Simulation summary

NiAlS2 (space group I212121, orthorhombic) was studied in DFT (r2SCAN), where its density equals 3.50 g/cm³, its energy above competing phases equals 52 meV/atom and its cohesive energy equals 4.40 eV/atom.
Within r2SCAN+DMFT at 600 K with a fixed double counting, Ta2VFe4Al (space group P4/mmm, tetragonal) (double counting: fixed, bands: r2scan, kelvin: 600) is found to have a magnetic ions' share of the states at the poorer edge of the gap by DMFT, taken as 0 if there is no gap or a wide band sets it of 0.00 %.
Within DFT (r2SCAN), YCoIn2 (space group C2/m, monoclinic) is found to have a formation energy of -0.38 eV/atom.
Within hybrid DFT (HSE06), BaV3O8 (space group P21/m, monoclinic) is found to have a formation energy of -2.69 eV/atom.
Within DFT (r2SCAN), the (10-12) surface of Zr3Ti3Cr6Ge5Si (space group P-62m) is found to have a work function of 3.49 eV.
Bi2SnO6 (space group P-1, triclinic) was studied in hybrid DFT (HSE06), where its computed least direct gap equals 2.09 eV.
Within DFT (r2SCAN), Tc9Ge (space group Amm2, orthorhombic) is found to have a shear modulus of 104 GPa and a Young's modulus of 280 GPa.
Sc3In3N2O2F20 (space group P-1, triclinic) was studied in DFT (r2SCAN), where its shear modulus equals 28 GPa and its Young's modulus equals 66 GPa.